Relaxed structures from a DFT study of these cases:
- the reaction Ga* + Cl* + CH3COOH(g) → Ga(CH3COO)* + HCl(g) at a top Ga atom (originally bonded to 3 N and 2 Cl) on GaN(0001), with three Cl for every four top Ga atoms
- a top Ga atom (originally bonded to 3 N and 2 Cl) carrying 1 CH3COO (the surface has 1 Cl fewer) on GaN(0001), with three Cl for every four top Ga atoms

They can include metastable forms and reference structures, such as a clean host or a free molecule. Learned potentials proposed many of the starting structures, and made any amorphous part.

A slab (C2Cl8Ga48H12N48O2), relaxed in r2SCAN+rVV10 with the first 57 atoms held:
120
Lattice="11.0056 0 0 -5.5028 9.5311 0 0 0 32.5" pbc="T T F"
H 1.829 0.009 6
H -0.906 1.589 6
H 1.829 3.167 6
H 7.332 3.187 6
H 4.597 4.766 6
H 7.332 6.345 6
H 1.829 6.364 6
H -0.906 7.943 6
H 1.829 9.522 6
N 7.339 0.003 7.02
N 4.586 1.589 6.954
N 10.085 1.589 7.02
N 1.836 3.18 7.02
N 7.339 3.174 7.02
N -0.917 4.766 6.954
N 4.582 4.766 7.02
N -3.667 6.357 7.02
N 1.836 6.351 7.02
N -0.921 7.943 7.02
N 4.586 7.943 6.954
N -3.667 9.528 7.02
Ga 3.708 0.068 7.603
Ga 0.917 1.589 7.639
Ga 6.341 1.589 7.603
Ga 3.708 3.109 7.603
Ga -1.795 3.245 7.603
Ga 0.838 4.766 7.603
Ga 6.42 4.766 7.639
Ga -1.795 6.286 7.603
Ga 3.708 6.422 7.603
Ga 0.917 7.943 7.639
Ga 6.341 7.943 7.603
Ga 3.708 9.463 7.603
N 3.668 0 9.56
N 9.171 0 9.56
N 0.917 1.589 9.56
N 6.42 1.589 9.56
N -1.834 3.177 9.56
N 3.668 3.177 9.56
N 0.917 4.766 9.56
N 6.42 4.766 9.56
N -1.834 6.354 9.56
N 3.668 6.354 9.56
N -4.586 7.943 9.56
N 0.917 7.943 9.56
Ga 1.834 0 10.198
Ga 7.337 0 10.198
Ga -0.917 1.589 10.198
Ga 4.586 1.589 10.198
Ga 1.834 3.177 10.198
Ga 7.337 3.177 10.198
Ga -0.917 4.766 10.198
Ga 4.586 4.766 10.198
Ga -3.669 6.354 10.198
Ga 1.834 6.354 10.198
Ga -0.917 7.943 10.198
Ga 4.586 7.943 10.198
N 1.846 0.004 12.12
N 4.6 1.619 12.123
N 1.811 3.178 12.136
N 7.368 3.177 12.148
N 4.59 4.772 12.139
N 7.32 6.346 12.137
N -0.919 7.929 12.138
N 4.583 7.944 12.139
N 1.804 9.512 12.141
N 10.088 1.575 12.151
N -0.919 4.771 12.161
N 1.848 6.358 12.161
Ga 3.693 0.02 12.724
Ga 0.924 1.574 12.783
Ga 6.434 1.596 12.782
Ga -1.804 3.172 12.826
Ga 3.648 3.194 12.762
Ga 6.421 4.747 12.797
Ga 0.918 4.778 12.814
Ga -1.861 6.354 12.797
Ga 3.688 6.358 12.822
Ga 0.9 7.921 12.828
Ga -4.586 7.953 12.759
Ga 3.637 9.515 12.773
N 3.727 0.063 14.636
N 0.945 1.536 14.73
N 6.441 1.607 14.72
N 3.62 3.207 14.686
N 6.429 4.718 14.735
N -1.907 6.363 14.75
N -4.569 7.98 14.69
N 3.591 9.491 14.704
N -1.752 3.144 14.812
N 0.923 4.783 14.761
N 3.728 6.365 14.791
N 0.854 7.896 14.797
Ga 4.602 1.655 15.278
Ga -3.581 9.501 15.333
Ga 10.119 1.479 15.357
Ga 1.805 3.169 15.375
Ga 7.386 3.16 15.413
Ga 4.6 4.731 15.408
Ga -0.906 4.805 15.439
Ga 7.259 6.35 15.382
Ga -1.005 7.965 15.374
Ga 4.636 7.982 15.405
Ga 1.77 9.515 15.412
Ga 1.863 6.347 15.463
O 4.532 1.881 17.144
Cl 10.502 0.14 17.239
O 4.543 4.134 17.217
Cl -2.389 8.623 17.233
Cl 6.155 6.505 17.318
Cl 1.488 2.888 17.513
Cl -0.887 5.467 17.507
Cl 1.387 9.449 17.535
Cl 7.625 3.183 17.562
Cl 2.393 6.328 17.561
C 4.489 2.993 17.763
C 4.418 2.946 19.246
H 3.957 2.018 19.574
H 5.447 2.978 19.614
H 3.887 3.817 19.62

A slab (C2Cl8Ga48H12N48O2), relaxed in r2SCAN+rVV10 with the first 57 atoms held:
120
Lattice="11.0056 0 0 -5.5028 9.5311 0 0 0 32.5" pbc="T T F"
H 1.829 0.009 6
H -0.906 1.589 6
H 1.829 3.167 6
H 7.332 3.187 6
H 4.597 4.766 6
H 7.332 6.345 6
H 1.829 6.364 6
H -0.906 7.943 6
H 1.829 9.522 6
N 7.339 0.003 7.02
N 4.586 1.589 6.954
N 10.085 1.589 7.02
N 1.836 3.18 7.02
N 7.339 3.174 7.02
N -0.917 4.766 6.954
N 4.582 4.766 7.02
N -3.667 6.357 7.02
N 1.836 6.351 7.02
N -0.921 7.943 7.02
N 4.586 7.943 6.954
N -3.667 9.528 7.02
Ga 3.708 0.068 7.603
Ga 0.917 1.589 7.639
Ga 6.341 1.589 7.603
Ga 3.708 3.109 7.603
Ga -1.795 3.245 7.603
Ga 0.838 4.766 7.603
Ga 6.42 4.766 7.639
Ga -1.795 6.286 7.603
Ga 3.708 6.422 7.603
Ga 0.917 7.943 7.639
Ga 6.341 7.943 7.603
Ga 3.708 9.463 7.603
N 3.668 0 9.56
N 9.171 0 9.56
N 0.917 1.589 9.56
N 6.42 1.589 9.56
N -1.834 3.177 9.56
N 3.668 3.177 9.56
N 0.917 4.766 9.56
N 6.42 4.766 9.56
N -1.834 6.354 9.56
N 3.668 6.354 9.56
N -4.586 7.943 9.56
N 0.917 7.943 9.56
Ga 1.834 0 10.198
Ga 7.337 0 10.198
Ga -0.917 1.589 10.198
Ga 4.586 1.589 10.198
Ga 1.834 3.177 10.198
Ga 7.337 3.177 10.198
Ga -0.917 4.766 10.198
Ga 4.586 4.766 10.198
Ga -3.669 6.354 10.198
Ga 1.834 6.354 10.198
Ga -0.917 7.943 10.198
Ga 4.586 7.943 10.198
N 1.852 0.029 12.122
N 4.591 1.594 12.142
N 10.091 1.554 12.14
N 1.816 3.202 12.148
N 7.339 3.178 12.137
N 4.59 4.749 12.137
N 7.33 6.363 12.121
N -0.902 7.925 12.136
N 4.577 7.932 12.14
N 7.33 0.012 12.161
N -0.927 4.757 12.152
N 1.839 6.358 12.159
Ga -4.581 7.973 12.724
Ga 0.917 1.605 12.786
Ga 6.414 1.608 12.823
Ga 9.175 3.142 12.768
Ga 3.652 3.169 12.792
Ga 0.898 4.789 12.824
Ga 6.427 4.771 12.767
Ga 3.682 6.332 12.797
Ga -1.851 6.352 12.777
Ga 0.927 7.95 12.82
Ga -1.809 9.522 12.763
Ga 3.659 9.505 12.822
N -4.559 8.025 14.635
N 0.923 1.615 14.723
N 9.18 3.089 14.698
N 3.621 3.162 14.732
N 6.441 4.796 14.697
N 3.711 6.296 14.749
N -1.896 6.351 14.727
N -1.783 9.504 14.688
N 6.402 1.649 14.793
N 0.849 4.822 14.81
N 0.928 7.957 14.765
N 3.659 9.454 14.794
Ga 1.885 0.046 15.28
Ga -1.026 4.738 15.348
Ga 7.266 6.414 15.336
Ga 10.107 1.523 15.411
Ga 4.547 1.586 15.407
Ga 1.795 3.211 15.412
Ga 7.356 3.24 15.4
Ga 4.616 4.697 15.388
Ga 1.863 6.384 15.44
Ga -0.911 7.912 15.377
Ga 4.648 7.878 15.372
Ga 7.317 0.022 15.465
O 2.112 0.106 17.146
O 4.058 1.242 17.217
Cl -2.409 4.381 17.227
Cl 5.912 7.021 17.234
Cl 5.254 3.85 17.341
Cl 10.229 1.157 17.534
Cl 2.425 6.734 17.509
Cl -1.008 7.489 17.513
Cl 7.024 0.47 17.561
Cl 1.672 3.435 17.559
C 3.095 0.628 17.764
C 3.081 0.552 19.247
H 4.096 0.584 19.634
H 2.536 1.43 19.605
H -2.952 9.192 19.573

A slab (C2Cl8Ga48H12N48O2), relaxed in r2SCAN+rVV10 with the first 57 atoms held:
120
Lattice="11.0056 0 0 -5.5028 9.5311 0 0 0 32.5" pbc="T T F"
H 1.829 0.009 6
H -0.906 1.589 6
H 1.829 3.167 6
H 7.332 3.187 6
H 4.597 4.766 6
H 7.332 6.345 6
H 1.829 6.364 6
H -0.906 7.943 6
H 1.829 9.522 6
N 7.339 0.003 7.02
N 4.586 1.589 6.954
N 10.085 1.589 7.02
N 1.836 3.18 7.02
N 7.339 3.174 7.02
N -0.917 4.766 6.954
N 4.582 4.766 7.02
N -3.667 6.357 7.02
N 1.836 6.351 7.02
N -0.921 7.943 7.02
N 4.586 7.943 6.954
N -3.667 9.528 7.02
Ga 3.708 0.068 7.603
Ga 0.917 1.589 7.639
Ga 6.341 1.589 7.603
Ga 3.708 3.109 7.603
Ga -1.795 3.245 7.603
Ga 0.838 4.766 7.603
Ga 6.42 4.766 7.639
Ga -1.795 6.286 7.603
Ga 3.708 6.422 7.603
Ga 0.917 7.943 7.639
Ga 6.341 7.943 7.603
Ga 3.708 9.463 7.603
N 3.668 0 9.56
N 9.171 0 9.56
N 0.917 1.589 9.56
N 6.42 1.589 9.56
N -1.834 3.177 9.56
N 3.668 3.177 9.56
N 0.917 4.766 9.56
N 6.42 4.766 9.56
N -1.834 6.354 9.56
N 3.668 6.354 9.56
N -4.586 7.943 9.56
N 0.917 7.943 9.56
Ga 1.834 0 10.198
Ga 7.337 0 10.198
Ga -0.917 1.589 10.198
Ga 4.586 1.589 10.198
Ga 1.834 3.177 10.198
Ga 7.337 3.177 10.198
Ga -0.917 4.766 10.198
Ga 4.586 4.766 10.198
Ga -3.669 6.354 10.198
Ga 1.834 6.354 10.198
Ga -0.917 7.943 10.198
Ga 4.586 7.943 10.198
N 7.321 0.008 12.129
N 4.582 1.576 12.146
N 10.087 1.577 12.138
N 1.825 3.181 12.139
N 7.353 3.2 12.14
N 4.591 4.728 12.133
N 1.851 6.381 12.121
N 4.593 7.946 12.133
N 1.837 0.011 12.151
N -0.911 4.767 12.152
N 7.324 6.365 12.165
N -0.928 7.916 12.15
Ga 3.698 6.335 12.736
Ga 0.908 1.595 12.801
Ga 6.425 1.615 12.768
Ga -1.816 3.168 12.796
Ga 3.651 3.151 12.8
Ga 0.938 4.798 12.753
Ga 6.414 4.77 12.814
Ga -1.851 6.33 12.829
Ga -4.595 7.968 12.819
Ga 0.908 7.953 12.778
Ga -1.829 9.512 12.802
Ga 3.651 9.521 12.772
N 3.737 6.303 14.646
N 0.893 1.615 14.741
N 6.432 1.65 14.693
N -1.786 3.156 14.747
N 0.986 4.863 14.687
N 0.905 7.963 14.717
N 3.61 9.506 14.706
N 3.617 3.111 14.764
N 6.397 4.771 14.76
N -1.867 6.285 14.815
N 6.382 8.006 14.785
N -1.815 9.48 14.751
Ga 7.289 0.039 15.347
Ga 1.93 6.442 15.309
Ga 1.845 0.048 15.431
Ga 4.603 1.55 15.358
Ga 10.072 1.532 15.414
Ga 1.77 3.212 15.385
Ga 7.371 3.212 15.382
Ga -0.835 4.72 15.379
Ga 4.565 4.711 15.403
Ga -0.917 7.886 15.41
Ga 4.515 7.928 15.373
Ga 7.275 6.371 15.454
O 6.947 0.296 17.191
O 5.013 1.447 17.197
Cl 2.942 7.377 17.196
Cl 0.347 3.882 17.27
Cl 2.23 0.657 17.481
Cl 10.004 0.835 17.476
Cl 7.684 3.475 17.516
Cl 4.093 4.379 17.502
Cl 6.741 6.728 17.529
Cl -0.7 7.445 17.534
C 6.013 0.925 17.776
C 6.058 1.008 19.258
H 5.454 0.18 19.642
H 7.079 0.899 19.612
H 5.611 1.942 19.59

A slab (C2Cl8Ga48H12N48O2), relaxed in r2SCAN+rVV10 with the first 57 atoms held:
120
Lattice="11.0056 0 0 -5.5028 9.5311 0 0 0 32.5" pbc="T T F"
H 1.829 0.009 6
H -0.906 1.589 6
H 1.829 3.167 6
H 7.332 3.187 6
H 4.597 4.766 6
H 7.332 6.345 6
H 1.829 6.364 6
H -0.906 7.943 6
H 1.829 9.522 6
N 7.339 0.003 7.02
N 4.586 1.589 6.954
N 10.085 1.589 7.02
N 1.836 3.18 7.02
N 7.339 3.174 7.02
N -0.917 4.766 6.954
N 4.582 4.766 7.02
N -3.667 6.357 7.02
N 1.836 6.351 7.02
N -0.921 7.943 7.02
N 4.586 7.943 6.954
N -3.667 9.528 7.02
Ga 3.708 0.068 7.603
Ga 0.917 1.589 7.639
Ga 6.341 1.589 7.603
Ga 3.708 3.109 7.603
Ga -1.795 3.245 7.603
Ga 0.838 4.766 7.603
Ga 6.42 4.766 7.639
Ga -1.795 6.286 7.603
Ga 3.708 6.422 7.603
Ga 0.917 7.943 7.639
Ga 6.341 7.943 7.603
Ga 3.708 9.463 7.603
N 3.668 0 9.56
N 9.171 0 9.56
N 0.917 1.589 9.56
N 6.42 1.589 9.56
N -1.834 3.177 9.56
N 3.668 3.177 9.56
N 0.917 4.766 9.56
N 6.42 4.766 9.56
N -1.834 6.354 9.56
N 3.668 6.354 9.56
N -4.586 7.943 9.56
N 0.917 7.943 9.56
Ga 1.834 0 10.198
Ga 7.337 0 10.198
Ga -0.917 1.589 10.198
Ga 4.586 1.589 10.198
Ga 1.834 3.177 10.198
Ga 7.337 3.177 10.198
Ga -0.917 4.766 10.198
Ga 4.586 4.766 10.198
Ga -3.669 6.354 10.198
Ga 1.834 6.354 10.198
Ga -0.917 7.943 10.198
Ga 4.586 7.943 10.198
N 1.845 0.03 12.122
N 4.602 1.581 12.13
N 10.056 1.572 12.133
N 1.832 3.183 12.131
N 7.345 3.204 12.14
N 4.58 4.756 12.137
N -0.932 7.918 12.15
N 4.595 7.938 12.141
N 1.824 9.52 12.144
N -0.9 4.762 12.167
N -3.672 6.358 12.151
N 1.839 6.364 12.151
Ga 0.886 1.606 12.742
Ga 6.44 1.606 12.767
Ga -1.827 3.174 12.808
Ga 3.669 3.156 12.772
Ga 0.943 4.771 12.819
Ga 6.403 4.777 12.801
Ga -1.846 6.327 12.828
Ga 3.678 6.35 12.795
Ga 0.897 7.937 12.807
Ga -4.569 7.977 12.753
Ga -1.821 9.529 12.772
Ga 3.655 9.503 12.8
N 3.693 0 14.713
N 0.839 1.623 14.651
N 6.468 1.629 14.693
N 3.675 3.115 14.706
N 3.703 6.346 14.737
N -4.535 8.051 14.687
N -1.818 3.16 14.756
N 0.992 4.764 14.785
N 6.378 4.797 14.75
N -1.879 6.291 14.814
N 0.863 7.934 14.754
N 3.636 9.454 14.763
Ga 1.864 0.127 15.308
Ga 4.644 1.567 15.344
Ga 10.05 1.544 15.403
Ga 1.857 3.109 15.379
Ga 7.352 3.224 15.381
Ga 4.544 4.724 15.414
Ga 1.871 6.386 15.431
Ga 7.258 6.403 15.381
Ga -0.967 7.915 15.41
Ga 4.647 7.904 15.383
Ga 1.792 9.527 15.36
Ga -0.871 4.719 15.451
O 6.998 0.298 17.198
O 5.036 1.4 17.189
Cl 2.166 1.469 17.199
Cl 5.937 7.007 17.27
Cl 9.998 0.964 17.501
Cl 7.422 3.625 17.516
Cl 3.971 4.316 17.476
Cl -0.293 4.429 17.526
Cl 2.208 7.026 17.481
Cl -1.459 7.881 17.533
C 6.046 0.905 17.775
C 6.097 0.987 19.257
H 5.734 0.029 19.643
H 7.127 1.116 19.581
H 5.457 1.787 19.617
